DFT results

Calculations on the (100) surface of CaHOF (space group #31) (film 8.8 angstroms in thickness) with HSE06 yield an EA of 1.06 eV.
Calculations on the (11-20) surface of CdHgS2 (space group P3m1) (8.3 Å film) with HSE12s yield an EA of 4.18 eV.
With HSE06, we obtain for the (010) surface of Tl4SSe (space group #12) (film 6.5 angstroms in thickness) an EA of 3.16 eV.
With HSE06, we obtain for the (100) surface of Hg5SeTe4 (space group #82) (film 5.1 angstroms in thickness) an EA of 3.24 eV.
With HISS+SOC, we obtain for the (010) surface of Ga3AlN2As2 (space group Cm) (8.9 Å film) (remark: doubtful: this k-mesh is coarse for a metal) an EA of 3.94 eV.
Calculations on the (100) surface of CuIrS2 (space group P2/m) (11.8 Å film) with r2SCAN yield an EA of 3.57 eV.
Calculations on a (10-10) film of Ba2TiMnSe6 (about 12 Å thick) with HSE06 (remark: not the ground state; doubtful) yield an EA of 4.08 eV.
With HSEsol, we obtain for a two-dimensional structure of As5P (space group #39) (2-layer stack) (remark: doubtful) an EA of 3.89 eV.
With LDA, we obtain for the (11-20) surface of SrHfSb2 (space group #166) (film 8.4 angstroms in thickness) an EA of 3.82 eV.
Calculations on the (10-10) surface of Ga2AlAs3 (space group #157) (film 18.0 angstroms in thickness) with PBEsol yield an EA of 3.98 eV.
Calculations on the (10-10) surface of GaSiO3 (space group #162) (film 8.1 angstroms in thickness) with vdW-DF2 yield an EA of 4.64 eV.
Calculations on the (100) surface of GaAl4PAs4 (space group Imm2) (8.0 Å film) with r2SCAN yield an EA of 4.06 eV.